Computed values

r2SCAN gives Bi2O3 [R-3c] an electron occupation of the 6s subshell per bismuth atom of 1.7, a Bi 6s-band center vs. VBM (occupied states) of -8.79 eV, an electron occupation of the 6p subshell per bismuth atom of 1.4, a Bi 6p-band center vs. VBM (occupied states) of -3.84 eV, an electron occupation of the 2p subshell per oxygen atom of 5.0 and an O 2p-band center vs. VBM (occupied states) of -2.76 eV.